α-cristobalite SiO2(101) with 4.9 Q³ silanols/nm², C atom (in CH2In; bonded to 2 H and In) of the adsorbed product of the step O-InMe2* → O-In(CH2)* + CH4 (earlier: InMe3 binds at O-H and loses Me as CH4), adsorbed at an areal density of 0.61/nm² by HSE06 ΔSCF on r2SCAN+rVV10 geometries (remark: its lab check passed, but had no case like this; the product may have lower forms) => core-level C 1s binding energy (from the vacuum level of the adsorbate-free surface, calibrated to one measured line) 288.41 eV
bare Ta(110) surface, C atom (in CO; bonded to O, and to 3 Ta of the surface) of reacted CO2 (split into CO (on Ta) and O (on Ta)), adsorbed at an areal density of 0.81/nm² by RPBE ΔSCF on r2SCAN+rVV10 geometries (remark: other products may be lower) => core-level C 1s binding energy (from the Fermi level, calibrated to one measured line) 283.91 eV
bare Co(0001) surface, C atom (bonded to H and 2 C, and to 3 Co of the surface) of intact adsorbed CoCp2, adsorbed at an areal density of 1.19/nm² by PBEsol ΔSCF on r2SCAN+rVV10 geometries (remark: its lab check passed, but had no case like this; partly dissociated, with a bond stretched by over 18%; at best metastable, as a reacted form is lower) => core-level C 1s binding energy (from the Fermi level, calibrated to one measured line) 284.67 eV
aminated monoclinic HfO2(001), with 3.8 bridging NH2 and 3.8 bridging OH per nm², C atom (in C6O6W; bonded to O and W, and to N of the surface) of reacted W(CO)6 (turned into C6H2NO6W (with NH2 from the slab, on Hf)), coverage 0.95 per nm² by HSE06 ΔSCF on r2SCAN+rVV10 geometries (remark: its lab check passed, but had no case like this; the surface is metastable, as it has a lower form; other products may be lower; less sure, as electrons probably drifted into a level that the hole pulls down) => core-level C 1s binding energy (from the vacuum level of the adsorbate-free surface, calibrated to one measured line) 291.70 eV
symmetrically dimerized bare diamond(100)(2×1) surface, C atom (bonded to H and 2 C, and to C of the surface) of intact adsorbed acetylacetone (enol), adsorbed at an areal density of 0.99/nm² by PBEsol ΔSCF on r2SCAN+rVV10 geometries (remark: at best metastable, as a reacted form is lower) => core-level C 1s binding energy (from the vacuum level of the adsorbate-free surface, calibrated to one measured line) 290.35 eV, core-level C 1s binding-energy shift (relative to the substrate's own line) -0.71 eV
OH- and H-passivated Si(100)-2×1 (one of each per dimer, OH lining one side of the row and H the other), C atom (in a molecule with no bond to the surface; bonded to 2 H, N and C) of intact adsorbed BuNH2, adsorbed at an areal density of 0.85/nm² by PBEsol ΔSCF on r2SCAN+rVV10 geometries (remark: the surface is metastable, as it has a lower form) => core-level C 1s binding energy (from the vacuum level of the adsorbate-free surface, calibrated to one measured line) 290.42 eV
hydroxylated α-Al2O3(0001) (15.3 bridging OH/nm²), C atom (in a molecule with no bond to the surface; bonded to 3 H and Si; one of 3 alike) of intact adsorbed SiMe3(NEt2), adsorbed at an areal density of 0.73/nm² by HSE06 ΔSCF on r2SCAN+rVV10 geometries (remark: its lab check passed, but had no case like this) => core-level C 1s binding energy (from the vacuum level of the adsorbate-free surface, calibrated to one measured line) 289.00 eV
amorphous Ta2O5 with 4.7 OH per nm², C atom (bonded to H and 2 C; one of 5 alike) of intact adsorbed aniline, coverage 0.79 per nm² by r2SCAN ΔSCF on r2SCAN+rVV10 geometries (remark: its lab check passed, but had no case like this; one small patch, and a learned potential made the glass; the surface is metastable, as it has a lower form) => core-level C 1s binding energy (from the vacuum level of the adsorbate-free surface, calibrated to one measured line) 289.48 eV